As1 Ru1 Ta1(100) surface [F-43m], terminated by a half layer of Ru, with TaAs beneath, from the bulk band edges | HSE06 hybrid DFT | electron affinity 3.15 eV
Al10 Ce1 Fe2(111) surface [Cmcm], terminated by 1.5 Al (out of 2 Al), with 2 Al and CeAl beneath | r2SCAN meta-GGA | work function 3.96 eV